Calculated properties

| crystal | symmetry | system | functional | remark | specific surface energy [J m⁻²] | observed |
|---|---|---|---|---|---|---|
| tetragonal RbTlO(100) surface | P4/nmm, #129 | 12.7 Å thin film | SevenNet-l3i5+D3(BJ) (machine-learned potential) | - | 0.2 | - |
| B20 PtAl(110) surface | P213, #198 | 10.3 Å thin film | DFT (PBEsol) | - | 2.0 | - |
| SnGeO4 | Cmmm | (010) surface, 13.1 Å film | DFT (PBEsol) | - | 1.1 | - |
| rhombohedral AgHF2(11-20) surface | R-3m, #166 | 5.5 Å thin film | PET-MAD-S 1.6 (machine-learned potential) | - | 0.3 | - |
| orthorhombic TiTaW2(010) surface | Cmm2, #35 | 4.5 Å thin film | SevenNet-0 (machine-learned potential) | - | 2.5 | - |
| ilmenite CdSnO3 | R-3 | (11-20) surface, 5.5 Å film | PET-OMat-S+D3(BJ) (machine-learned potential) | - | 1.2 | - |
| cubic BN(110) surface | F-43m, #216 | 15.3 Å thin film | DFT (PBEsol) | - | 3.2 | - |
| orthorhombic MoCr2Ge6(001) surface | C222, #21 | 6.7 Å thin film | DFT (PBEsol) | doubtful: it includes the strain energy of another functional's geometry | 1.5 | - |
| monoclinic HfTiS4(010) surface | Pc, #7 | 6.2 Å thin film | MACE-MPA-0 (machine-learned potential) | doubtful | 0.2 | - |
| delta′-NbN(10-10) surface | P63/mmc, #194 | 10.3 Å thin film | rev-vdW-DF2 | doubtful: it includes the strain energy of another functional's geometry | 2.6 | - |
| tetragonal YScPb(100) surface | I4/mmm, #139 | 9.0 Å thin film | DFT (PBE) | - | 1.1 | - |
| orthorhombic TlVO3(010) surface | Pbcm, #57 | 11.0 Å thin film | DFT (PBEsol) | - | 0.2 | - |
| orthorhombic Mo3Al(010) surface | Immm, #71 | 6.6 Å thin film | revPBE | doubtful: it includes the strain energy of another functional's geometry | 2.3 | - |
| LaCuOSe | P4/nmm | (100) surface, 6.0 Å film | r2SCAN meta-GGA | - | 0.9 | - |
| HfCoGa | P-62m | (10-10) surface, 11.9 Å film | PET-OMat-S (machine-learned potential) | - | 2.0 | - |
| marcasite-type CuSe2(010) surface | - | 9.3 Å thin film | MACE-MPA-0 (machine-learned potential) | - | 0.1 | - |
| monoclinic HfZrO4(001) surface | P21, #4 | 15.6 Å thin film | PET-OMAD-S (machine-learned potential) | - | 2.3 | - |
| trigonal PtSeTe(10-10) surface | P-3m1, #164 | 10.2 Å thin film | r2SCAN meta-GGA | doubtful: it includes the strain energy of another functional's geometry | 0.5 | - |
| cubic ZrPtSi(110) surface | F-43m, #216 | 10.7 Å thin film | PET-OMat-S+D3(BJ) (machine-learned potential) | - | 2.4 | - |
| rock-salt ScSb(001) surface | Fm-3m, #225 | 8.8 Å thin film | DFT (PBE) | - | 0.5 | - |
| ThCr2Si2-type CeNi2As2(100) surface | - | 4.0 Å thin film | PET-OMat-S (machine-learned potential) | - | 0.9 | - |
| NiFe | C2/m | (001) surface, 17.0 Å film | vdW-DF-C09 | doubtful: it includes the strain energy of another functional's geometry | 3.3 | - |
| hexagonal MnCo(11-20) surface | P-6m2, #187 | 8.5 Å thin film | DFT-LDA | doubtful: it includes the strain energy of another functional's geometry | 4.2 | - |
| fcc Ag(111) surface | - | 4.8 Å thin film | DFT (PBE) | - | 0.7 | Ag (Fm-3m): mean surface energy = 1.14 J/m² (crystal-vapour) |
| body-centered cubic K(001) surface | - | 7.8 Å thin film | PET-MAD-S 1.6 (machine-learned potential) | - | 0.1 | K (Im-3m): mean surface energy = 0.12 J/m² |
| trigonal RuCo2(0001) surface | P-3m1, #164 | 12.5 Å thin film | vdW-DF-C09 | doubtful: it includes the strain energy of another functional's geometry | 3.0 | - |
| orthorhombic PdAuSn8(010) surface | C222, #21 | 17.3 Å thin film | r2SCAN meta-GGA | doubtful: it includes the strain energy of another functional's geometry | 0.4 | - |
| ScIn2Cu3O6 | C2/m | (010) surface, 4.9 Å film | DFT (PBEsol) | - | 1.0 | - |
| rutile IrO2(100) surface | - | 11.4 Å thin film | DFT (PBEsol) | doubtful: it includes the strain energy of another functional's geometry | 2.3 | - |
| FeB-type TiSi | Pnma | (010) surface, 5.4 Å film | r2SCAN meta-GGA | - | 2.0 | - |
| orthorhombic MgCd4SSe4(100) surface | Imm2, #44 | 4.3 Å thin film | PBE+D3 | doubtful: it includes the strain energy of another functional's geometry | 0.5 | - |
| LaAlO3 | I4/mcm | (100) surface, 10.8 Å film | MACE-MPA-0 (machine-learned potential) | - | 1.1 | - |